alpha-cristobalite SiO2 (101) surface carrying 4.9 × 10¹⁴ single silanols/cm², band of the Si-O stretch of OH bonded to Si (mixed with the bend of OH bonded to Si; motion of the slab's own bonds; 5 modes per cell) at the reacting site before the step Hf-O-H* + AlMe3 → Hf-O-AlMe2* + CH4 (earlier: HfCl4 binds at O-H and loses Cl as HCl, then H2O replaces the grafted group's Cl with OH, releasing HCl (three times)), A_cell = 1.6 nm² by rev-vdW-DF2 (remark: not checked against measurements) -> infrared intensity (per cell, field normal to the surface) 260 km/mol
Sr/Sn co-doped zinc-blende AlN (25% Sr and 25% Sn, as fractions of cation sites), zero stress, one Al24Sr12Sn12N48 special quasirandom structure (SQS) by r²SCAN+rVV10 (remark: not checked against measurements) -> lattice constant a 4.788 Å
SiH3(NMe2) adsorbed on bare zinc-blende ZnS(110), intact molecule, surface coverage 0.82 nm^-2 by r²SCAN+rVV10 (remark: this method missed its lab check) -> adsorption energy (negative if bound) -1.01 eV
amorphous Al2O3 with a surface F coverage of 7.2 nm⁻², etch step *AlF + *O + HF(g) + HF(g) → *AlF-F + *O-H + HF(g) (HF splitting its H-F bond over AlF and O, with a second HF as the proton's relay), one Al at the site, coordinated before reaction to one F (1.78 Å) and four O (1.80, 1.88, 1.88, 1.88 Å), cell area 1.11 nm² by transition-state theory on HSE06-D3(BJ)//r²SCAN+rVV10 (remark: not checked against measurements; a higher saddle may lie on the way; a lower path may exist; one patch of a glass that a learned potential made; one site of one small amorphous model; the products lie above the transition state; the surface is metastable, as it has a lower form) -> log10 of the rate constant of crossing the barrier in s⁻¹ (from the adsorbed state, 25 °C) 3.1, log10 of the rate constant of crossing the barrier in s⁻¹ (from the adsorbed state, 250 °C) 7.2, log10 of the rate constant of crossing the barrier in s⁻¹ (from the adsorbed state, 600 °C) 9.4